First-principles data

| crystal | space group | system | functional | remark | result |
|---|---|---|---|---|---|
| Tl₃ClBr₂ | P-3m1, no. 164 | - | PBEsol | doubtful | hole effective mass (harmonic mean over directions) 0.369 m₀ |
| Ir₃Sn₄ | C2/m, no. 12 | - | PBEsol | - | shortest Sn–X distance (X in the first shell) 2.630 Å; distance from Sn to its farthest first-shell neighbor 3.048 Å |
| In₆N₂P₃Sb | Pm, no. 6 | +1% biaxial strain in the (010) plane | PBEsol | - | average DOS within approximately ±0.4 eV of the Fermi level 0.121 states/eV per atom; elastic strain energy 1.868 meV per atom; mean in-plane stress σ_∥ (positive = tensile) 1.381 GPa |
| monoclinic aluminium niobate | - | +0.8% uniaxial strain along [010] | PBE0@PBE | - | computed E_gap 6.25 eV |
| HfTi₂GeO₈ | Cmmm, no. 65 | on the lattice of HfSn2GeO8 | WC | - | computed E_gap 1.61 eV |
| WCoNi₆ | P4/mmm, no. 123 | - | r2SCAN | - | atomic volume 11.2 Å3/atom |
| W₃NbS₇Se | - | nanosheet | r2SCAN | - | average nearest-neighbor distance ⟨d_NN⟩ 2.421 Å; height difference Δz between the highest and lowest atoms 3.313 Å; unit-cell edge length a 3.249 Å; unit-cell edge length b 11.27 Å; average nearest-neighbor distance at the 6-coordinate Nb site 2.497 Å |
| Ga₂Al₄P₃As₃ | P3m1, no. 156 | - | MACE-MPA-0 (machine-learned potential) | without LO-TO splitting | ω_max(Γ) 407 cm-1 |
| ordered Sr₀.₅Ca₀.₅PdAl₃ | Amm2, no. 38 | - | r²SCAN+rVV10 | - | atomic volume 20.1 Å3/atom |
| CoNiP | P4/nmm, no. 129 | +3% biaxial strain in the (100) plane, other dimensions held | SCAN | doubtful: the average over energy may be far from the value at the Fermi level itself, and can even change the other way | average DOS within approximately ±0.2 eV of the Fermi level 0.193 states/eV per atom |
| Li₂RhGa | F-43m, no. 216 | -1.2% biaxial strain in the (001) plane | GW (G0W0@PBEsol) | - | average DOS within approximately ±0.2 eV of the Fermi level 0.336 states/eV per atom; average band velocity magnitude at E_F 7.584 10⁵ m/s |
| Nb₄Mn₄Ni₄Tl₃Ga | P-43m, no. 215 | - | PBEsol | not the ground state | atomic volume 14.5 Å3/atom |